First-principles data

Task: estimate the MACE-MPA-0 (machine-learned potential) result for the (110) AgAuMgTi surface (space group F-43m) (9.1 Å slab).
Answer: surface formation energy 1.10 J m⁻²

Task: estimate the DFT-PBEsol result for the (10-10) AuInSc surface (space group P-62m) (17.6 Å slab).
Answer: surface formation energy 1.49 J m⁻²